Within r²SCAN, an N vacancy near the interface of Si3N4 on Si(111) (2.9 Å into the amorphous Si3N4 from interface 2, at a site bonded to 3 Si, Fermi level at the VBM of Si, against N2 molecules) (remark: one site in one model; not checked against measurements) is found to have a formation energy, charge state +1 of 2.74 eV and a formation energy, charge state 0 of 3.64 eV. Within HSE06 (relaxed in HSE06), the O-site F dopant in amorphous InGaZnO (In/Ga/Zn = 5/1/6) (at an O site originally bonded to Zn at 1.90 Å, Zn at 1.93 Å, In at 2.09 Å, Fermi level at the conduction band minimum, against ½F2 and ½O2) (remark: a learned potential made the glass; not checked against measurements; one site in one model; the ion has left its site, so it's more like an interstitial near a neutral vacancy; includes a lasting rearrangement of the glass) is found to have a formation energy of the defect in the -1 charge state of 0.47 eV. Within r2SCAN+rVV10//rev-vdW-DF2, Mo((CH3)3CN)2(CH3NCH2)(N(CH3)2) adsorbed on Mo(110) precovered with 14.3 Si per nm² (1.75 nm² cell) (remark: the same calculation in rev-vdW-DF2 missed its lab check on clean surfaces; the surface itself rearranges; an adsorbed state may be short-lived) is found to have an energy of formation from Mo(s), CH4(g), NH3(g) and H2(g) of 9.46 eV and a ΔΔE_ads vs. clean surface (positive = weaker binding) of 2.89 eV. Within r²SCAN, interstitial molecular O2 in low-density amorphous InGaZnO4 (ρ = 5.53 g/cm³) (at a site beside a void where it rests at charge 0 as a triplet O2 molecule, with O bonded to no metal, and O bonded to Zn at 2.38 Å, Fermi level at the conduction band minimum, against O2 gas) (remark: a learned potential made the glass; not checked against measurements, and a related check on crystals missed; without dispersion; one site in one model; in a larger cell the conduction band may take its electrons) is found to have a formation energy of the defect in the -1 charge state of 0.27 eV. Within rev-vdW-DF2, Ir(CH2CHCCH2)/Ir(211) (remark: this method missed its lab check) is found to have a formation energy relative to Ir(s), CH4(g) and H2(g) of 2.83 eV. W(OH)/W(110) was studied in r2SCAN+rVV10//rev-vdW-DF2 (remark: the same calculation in rev-vdW-DF2 missed its lab check), where its formation energy relative to W(s), H2O(g) and H2(g) equals -0.23 eV. Within rev-vdW-DF2, BN adsorbate on Si-terminated RhSi(011) with the MnP structure (lattice axes b < a < c) (remark: this method missed its lab check) is found to have a formation energy taking BH3(g), NH3(g) and H2(g) as reference states of -0.44 eV. Mo((CH3)3CN)2(HN(CH3)2)(N(CH3)2)N adsorbed on Mo/N-terminated β-Mo2N(001) was studied in rev-vdW-DF2 (remark: this method missed its lab check), where its energy of formation from Mo(s), CH4(g), NH3(g) and H2(g) equals 5.72 eV. Within rev-vdW-DF2, CH3C(C)N adsorbed on Al-terminated Al3Ta(110) (remark: this method missed its lab check) is found to have a formation energy taking CH4(g), NH3(g) and H2(g) as reference states of 2.94 eV. RhO(CH2CHCHCH2)/Rh(111) was studied in optB88-vdW//rev-vdW-DF2 (remark: the same calculation in rev-vdW-DF2 missed its lab check), where its energy of formation from Rh(s), CH4(g), H2O(g) and H2(g) equals 4.13 eV. Within r²SCAN, the H2O/2OH defect from one additional water molecule in amorphous In-Ga-Zn-O (cation composition 1:2:1) (at a site beside a void where it rests at charge 0 as two hydroxyls, with O bonded to Ga at 1.83 Å, In at 2.09 Å, and O bonded to In at 2.13 Å, In at 2.28 Å, Fermi level at the conduction band minimum, against water vapour) (remark: a learned potential made the glass; not checked against measurements, and a related check on crystals missed; without dispersion; one site in one model) is found to have a formation energy of the defect in the 0 charge state of -1.39 eV. N/Ti-terminated TiN(100) with adsorbed Ti(NH3)Br was studied in optB88-vdW//rev-vdW-DF2 (remark: the same calculation in rev-vdW-DF2 missed its lab check), where its energy of formation from Ti(s), HBr(g), NH3(g) and H2(g) equals -2.08 eV. Within HSE, the O-site N dopant in amorphous InGaZnO (In/Ga/Zn = 5/1/3) (at an O site originally bonded to Ga at 1.88 Å, In at 2.16 Å, In at 2.18 Å, In at 2.23 Å, Fermi level at the conduction band minimum, against ½N2 and ½O2) (remark: a learned potential made the glass; not checked against measurements, and a related check on crystals missed; a single hole may be bound too weakly; one site in one model) is found to have a formation energy of the defect in the 0 charge state of 5.13 eV. Within HISS, interstitial O near the interface of amorphous Al2O3 on amorphous InGaZn4O7 (5.4 Å into the amorphous Al2O3 from interface 2, bonded to 1 O at charge +2, bonded to 4 Al at charge -2, Fermi level at the VBM of amorphous InGaZn4O7, against O2 molecules) (remark: one site in one model; not checked against measurements) is found to have a formation energy, charge state +2 of -1.82 eV and a formation energy, charge state +1 of -0.45 eV. cyclo[C(CH3)CH2CH2CHCH](ads) on HfSi(210) (Si-terminated, axis convention b < c < a) was studied in r2SCAN+rVV10//rev-vdW-DF2 (remark: the same calculation in rev-vdW-DF2 missed its lab check), where its formation energy referenced to gas-phase CH4 and H2 equals 5.70 eV. Within RPBE//rev-vdW-DF2, PH/Pt(111) (remark: the same calculation in rev-vdW-DF2 missed its lab check) is found to have a formation energy referenced to gas-phase PH3 and H2 of -1.73 eV.